At the RPBE//rev-vdW-DF2 level, the surface reaction N2H4(ads) + Cl(ads) → NH2NH(ads) + HCl(ads) on Mo(110) bearing 5.3 preadsorbed Cl per nm² (slab area 1.12 × 10⁻¹⁴ cm² per cell) (remark: the layer rearranges into a higher form than its reference, and a lower one may exist; the clean surface's value is doubtful) shows an energy of the transition state less that on the clean surface, both relative to the gas of 0.18 eV.
At the r2SCAN+rVV10//rev-vdW-DF2 level, the reaction HCOOH* → HCO* + OH* on Ru(10-15) precovered with 0.6 cymene per nm² (1.69 nm² cell, cymene: p-cymene) (remark: the same calculation in rev-vdW-DF2 missed its lab check on clean surfaces' barriers; the search may have missed a lower arrangement of the layer; the clean surface's value is doubtful; the clean surface's cell may differ in width) shows an energy of the transition state less that on the clean surface, both relative to the gas of 0.05 eV.